1. orthorhombic CoNiSi2 [Pmn21]: DFT (r2SCAN) density of states N(E) averaged over approximately EF ± 0.2 eV 0.332 states/eV per atom
2. hexagonal CoCu [P-6m2]: DFT (PBEsol) density of states N(E) averaged over approximately EF ± 0.2 eV 1.035 states/eV per atom, average band velocity magnitude at EF 3.123 10⁵ m/s, near-EF spin polarization -66.20 %, maximum atom-resolved spin moment 1.613 μB
3. Co2NiAg [R3m]: DFT (PBE) density of states N(E) averaged over approximately EF ± 0.2 eV 0.916 states/eV per atom, average band velocity magnitude at EF 3.238 10⁵ m/s, near-EF spin polarization -66.05 %, maximum atom-resolved spin moment 1.801 μB
4. orthorhombic AuSn2Sb2 [C222]: DFT (LDA) density of states N(E) averaged over approximately EF ± 0.2 eV 0.472 states/eV per atom
5. cubic copper [Fm-3m]: DFT (LDA) density of states N(E) averaged over approximately EF ± 0.2 eV 0.308 states/eV per atom, average band velocity magnitude at EF 10.80 10⁵ m/s
6. orthorhombic ordered Cu3Sn0.5Ge0.5 [Pmm2]: DFT (PBE) density of states N(E) averaged over approximately EF ± 0.2 eV 0.272 states/eV per atom
7. HfMoN2 [P-6m2], +3% shear strain between [11-20] and [1-100]: DFT (PBEsol) density of states N(E) averaged over approximately EF ± 0.2 eV 0.430 states/eV per atom, average band velocity magnitude at EF 4.862 10⁵ m/s, shear stress 1.137 GPa
8. NbMo2S3Se3, free-standing 2D crystal: DFT (PBE) density of states N(E) averaged over approximately EF ± 0.2 eV 0.413 states/eV per atom
9. Pt5CoSi2Ge [Pm], +2% biaxial strain in the (001) plane: DFT (PBEsol) density of states N(E) averaged over approximately EF ± 0.2 eV 0.534 states/eV per atom, near-EF spin polarization -27.14 %, maximum atom-resolved spin moment 0.407 μB, E_strain 7.790 meV atom⁻¹, average of the two in-plane principal stresses (tension taken as positive) 4.383 GPa
10. tetragonal PtNiCu6 [P4/mmm], +3% biaxial strain parallel to (001): DFT (PBE) density of states N(E) averaged over approximately EF ± 0.2 eV 0.490 states/eV per atom, E_strain 6.295 meV atom⁻¹, average of the two in-plane principal stresses (tension taken as positive) 2.264 GPa
11. tetragonal HgPtSb [P4/nmm], P = 1.5 GPa: DFT (PBE) (remark: doubtful) density of states N(E) averaged over approximately EF ± 0.2 eV 0.466 states/eV per atom
12. monoclinic CuIn4 [C2/m], P = 6 GPa: DFT (PBE) density of states N(E) averaged over approximately EF ± 0.2 eV 0.426 states/eV per atom
13. VMnAg5 [Cm], +2.25% shear strain between [010] and [001]: DFT (PBE) (remark: not the ground state) density of states N(E) averaged over approximately EF ± 0.2 eV 0.753 states/eV per atom, near-EF spin polarization 48.45 %, maximum atom-resolved spin moment 4.117 μB
14. ordered ReS1.5Se0.5, free-standing 2D crystal: DFT (r2SCAN) (remark: doubtful: the cells may differ in a second way, such as a distortion that only some of them made, so their differences needn't come from the stated change) density of states N(E) averaged over approximately EF ± 0.2 eV 0.261 states/eV per atom
15. MnP-type nickel germanide, -2% biaxial strain parallel to (001): DFT (PBEsol) density of states N(E) averaged over approximately EF ± 0.2 eV 0.334 states/eV per atom, E_strain 7.108 meV atom⁻¹, average of the two in-plane principal stresses (tension taken as positive) -4.468 GPa
16. orthorhombic MoAg [Cmmm], +1% strain applied along the [001] axis: DFT (LDA) density of states N(E) averaged over approximately EF ± 0.2 eV 0.728 states/eV per atom, E_strain 0.229 meV atom⁻¹, uniaxial stress (+ tensile, − compressive) 1.242 GPa
17. monoclinic AgCu2Sn [Pm], +3.6% strain applied along the [001] axis: SCAN density of states N(E) averaged over approximately EF ± 0.2 eV 0.224 states/eV per atom
18. cubic Ca3Ga [Fm-3m], P = 4 GPa: DFT (LDA) density of states N(E) averaged over approximately EF ± 0.2 eV 0.732 states/eV per atom, average band velocity magnitude at EF 3.498 10⁵ m/s
19. monoclinic ordered TiTa0.5Nb0.5N2 [P2/m], P = 12 GPa: DFT (PBE) density of states N(E) averaged over approximately EF ± 0.2 eV 0.418 states/eV per atom
20. tetragonal TiVO4 [I-4m2], -1% strain applied along the [001] axis: DFT (PBE) density of states N(E) averaged over approximately EF ± 0.2 eV 0.541 states/eV per atom, near-EF spin polarization 94.47 %, maximum atom-resolved spin moment 0.788 μB, E_strain 0.316 meV atom⁻¹, uniaxial stress (+ tensile, − compressive) -0.965 GPa
21. rutile tantalum dioxide: DFT (PBE) density of states N(E) averaged over approximately EF ± 0.2 eV 0.401 states/eV per atom
22. hexagonal MoReP2Cl2 [P-6m2], P = 4 GPa: DFT (LDA) density of states N(E) averaged over approximately EF ± 0.2 eV 0.781 states/eV per atom
23. CoNbO4 [Cmmm]: DFT (PBEsol) density of states N(E) averaged over approximately EF ± 0.2 eV 0.373 states/eV per atom
24. Pt3Sn [Pm-3m], on the lattice of Ti3Sn: revPBE density of states N(E) averaged over approximately EF ± 0.2 eV 0.307 states/eV per atom, average band velocity magnitude at EF 2.708 10⁵ m/s
25. orthorhombic Ba3Al2Si2 [Immm]: WC density of states N(E) averaged over approximately EF ± 0.2 eV 0.500 states/eV per atom
26. PbSc2NbO6 [R32]: DFT (PBE) density of states N(E) averaged over approximately EF ± 0.2 eV 0.534 states/eV per atom
27. NbWS4, free-standing 2D crystal, +3% in-plane biaxial strain: DFT (PBEsol) density of states N(E) averaged over approximately EF ± 0.2 eV 0.403 states/eV per atom, E_strain 25.21 meV atom⁻¹, average in-plane stress σ2D (+ tensile, − compressive) 4.403 N/m
28. orthorhombic ordered Si1.5Ge0.5C [Imm2], -2% biaxial strain parallel to (001): DFT (r2SCAN) density of states N(E) averaged over approximately EF ± 0.2 eV 0.114 states/eV per atom, average of the two in-plane principal stresses (tension taken as positive) -6.087 GPa
29. tetragonal TaNbCN [P4/mmm], +2.4% biaxial strain parallel to (001): LAK density of states N(E) averaged over approximately EF ± 0.2 eV 0.424 states/eV per atom, average band velocity magnitude at EF 8.474 10⁵ m/s, E_strain 26.46 meV atom⁻¹, average of the two in-plane principal stresses (tension taken as positive) 15.54 GPa
30. tetragonal InFePBr [P4mm]: rev-vdW-DF2 density of states N(E) averaged over approximately EF ± 0.2 eV 0.681 states/eV per atom, average band velocity magnitude at EF 2.691 10⁵ m/s, near-EF spin polarization -9.12 %, maximum atom-resolved spin moment 2.051 μB
31. MoTaSe4, free-standing 2D crystal, fixed HfTaSe4 cell: DFT (PBEsol) density of states N(E) averaged over approximately EF ± 0.2 eV 0.631 states/eV per atom
32. hexagonal Mg2MoN2Cl [P-6m2]: DFT (PBEsol) density of states N(E) averaged over approximately EF ± 0.2 eV 0.437 states/eV per atom